Simulation summary

## the gas-phase ion-pair formation e⁻ + Hf(SiH3)4 → Hf(SiH3)3⁺ (rearranged) + SiH3⁻ + e⁻
CCSD(T)//ωB97X-D3(BJ) results
remark: not checked against measurements
thermochemical threshold energy at 0 K: 7.91 eV

## gas-phase dissociative electron attachment e⁻ + cyclohexene → C6H9 (SMILES [CH]1C=CCCC1) + H⁻
B2GP-PLYP-D3(BJ)//ωB97X-D3(BJ) results
remark: not checked against measurements
thermochemical threshold energy at 0 K: 2.98 eV

## gas-phase ion-pair formation e⁻ + Al(iPr)3 → Al(iPr)2⁺ + iPr⁻ + e⁻
ωB97M-V//ωB97X-D3(BJ) results
remark: not checked against measurements
thermochemical threshold energy at 0 K: 9.21 eV

## gas-phase dissociative electron attachment e⁻ + PdMe2 → PdMe + CH3⁻
r2SCAN-D4//ωB97X-D3(BJ) results
remark: not checked against measurements
thermochemical threshold energy at 0 K: 2.34 eV

## gas-phase electron-impact dissociative ionization TeI₂ + e⁻ → I⁺ + TeI + 2e⁻
ωB97M-V//ωB97X-D3(BJ) results
remark: not checked against measurements
thermochemical threshold energy at 0 K: 11.71 eV

## gas-phase EI fragmentation IrOI + e⁻ → [IrO]⁺ + I + 2e⁻
r2SCAN-D4//ωB97X-D3(BJ) results
remark: not checked against measurements; a ground state's spin is unsure
thermochemical threshold energy at 0 K: 12.24 eV

## O-loss channel forming TeF₂⁻ in DEA to gaseous TeOF₂
PBE0-D3(BJ)//ωB97X-D3(BJ) results
remark: not checked against measurements
thermochemical threshold energy at 0 K: 1.95 eV

## gas-phase EI fragmentation WH₂F₂ + e⁻ → [WH₂F]⁺ + F + 2e⁻
r2SCAN-D4//ωB97X-D3(BJ) results
remark: not checked against measurements; a ground state's spin is unsure
thermochemical threshold energy at 0 K: 14.39 eV

## the gas-phase dissociative electron attachment e⁻ + [MgF2]2 → MgF2⁻ + MgF2
PBE0-D3(BJ)//ωB97X-D3(BJ) results
remark: not checked against measurements
thermochemical threshold energy at 0 K: 1.69 eV

## gas-phase dissociative electron attachment e⁻ + ZnMe(dmp) → Zn(dmp) + CH3⁻, dmp: 3-dimethylaminopropyl
PBE0-D3(BJ)//ωB97X-D3(BJ) results
remark: not checked against measurements
thermochemical threshold energy at 0 K: 3.15 eV

## F-loss channel forming CF₃C(O)C(CF₃)₂⁻ in DEA to gaseous C₅F₁₀O, parent molecule: perfluoro(3-methyl-2-butanone)
r2SCAN-D4//ωB97X-D3(BJ) results
remark: not checked against measurements
thermochemical threshold energy at 0 K: 0.25 eV

## gas-phase EI fragmentation HfFCl₃ + e⁻ → [HfFCl₂]⁺ + Cl + 2e⁻
B2GP-PLYP-D3(BJ)//ωB97X-D3(BJ) results
remark: not checked against measurements
thermochemical threshold energy at 0 K: 13.13 eV

## gas-phase dissociative ionization e⁻ + GeH3Ph → GeH2Ph⁺ + H + 2 e⁻
ωB97M-V//ωB97X-D3(BJ) results
remark: not checked against measurements
thermochemical threshold energy at 0 K: 10.26 eV

## the gas-phase dissociative ionization e⁻ + RhMe3 → RhMe2⁺ + CH3 + 2 e⁻
B2GP-PLYP-D3(BJ)//ωB97X-D3(BJ) results
remark: not checked against measurements; a ground state's spin is unsure
thermochemical threshold energy at 0 K: 10.51 eV

## reaction GaCl(NH₃)(g) + e⁻ → GaCl⁻(g) + NH₃⁺(g) + e⁻
B2GP-PLYP-D3(BJ)//ωB97X-D3(BJ) results
remark: not checked against measurements
thermochemical threshold energy at 0 K: 10.27 eV

## gas-phase negative ion formation via e⁻ + RuH(PF₃)₃ → Ru(PF₃)₃ + H⁻
B2GP-PLYP-D3(BJ)//ωB97X-D3(BJ) results
remark: not checked against measurements; a ground state's spin is unsure
thermochemical threshold energy at 0 K: 2.08 eV

## gas-phase ion-pair formation e⁻ + ZnEtI → ZnEt⁺ + I⁻ + e⁻
B2GP-PLYP-D3(BJ)//ωB97X-D3(BJ) results
remark: not checked against measurements
thermochemical threshold energy at 0 K: 7.43 eV

## electron-induced dipolar dissociation of gaseous SnHBr₃ into H⁻ and SnBr₃⁺
CCSD(T)//ωB97X-D3(BJ) results
remark: not checked against measurements
thermochemical threshold energy at 0 K: 10.36 eV

## gas-phase dissociative ionization e⁻ + AuMe3 → AuMe2⁺ + CH3 + 2 e⁻
B2GP-PLYP-D3(BJ)//ωB97X-D3(BJ) results
remark: not checked against measurements
thermochemical threshold energy at 0 K: 9.03 eV

## the gas-phase dissociative electron attachment e⁻ + SiHFCl → SiHF + Cl⁻
ωB97M-V//ωB97X-D3(BJ) results
remark: not checked against measurements
thermochemical threshold energy at 0 K: -0.32 eV

## gas-phase dissociative ionization e⁻ + GaMe3(NH3) → GaMe2(NH3) + CH3⁺ + 2 e⁻
ωB97M-V//ωB97X-D3(BJ) results
remark: not checked against measurements
thermochemical threshold energy at 0 K: 13.09 eV

## capture of a free electron by vapor-phase IrCl₃(NH₂) with dissociation to IrCl₃⁻ + NH₂
r2SCAN-D4//ωB97X-D3(BJ) results
remark: not checked against measurements; a ground state's spin is unsure
thermochemical threshold energy at 0 K: -0.43 eV

## gas-phase dissociative electron attachment e⁻ + InH3(NMe3) → InH2(NMe3) + H⁻
r2SCAN-D4//ωB97X-D3(BJ) results
remark: not checked against measurements
thermochemical threshold energy at 0 K: 2.39 eV

## the gas-phase ion-pair formation e⁻ + RuO2H2 → Ru(O)H2⁺ (rearranged) + O⁻ + e⁻
B2GP-PLYP-D3(BJ)//ωB97X-D3(BJ) results
remark: not checked against measurements
thermochemical threshold energy at 0 K: 12.74 eV